Calculated properties

Formula; Symmetry; Case; Functional; Shear modulus G [GPa]; Young's modulus (Y) [GPa]
Ba₂YInSe₅; Cmc2₁, #36; -; r²SCAN+rVV10; 23; 58
VFeP; Pnma, #62; -; DFT (PBE); 132.1; 336
Cs₂K₂AuBi; Pmn2₁, #31; -; r²SCAN+rVV10; 7.4; 18.4
černýite (Cu₂CdSnS₄); -; -; r2SCAN meta-GGA; 26; 69
Tl₂AgTaS₄; Cm, #8; -; r²SCAN+rVV10; 8; 20
CoAlSi; I4/mmm; -; r2SCAN meta-GGA; 86; 219
Na2PdC2; Pnnm; -; r2SCAN meta-GGA; 22; 56
AgInGeSe₄; I-4, #82; -; r²SCAN+rVV10; 18; 47
PrThSbSe; R3m; -; r²SCAN+rVV10; 35; 91
Cr2Be3B; P63/mmc; no spin; r2SCAN meta-GGA; 210; 484
Li₂SiTeO₆; C2, #5; -; r²SCAN+rVV10; 46; 122
Hf4Sb2H; I4mm; -; r2SCAN meta-GGA; 27; 76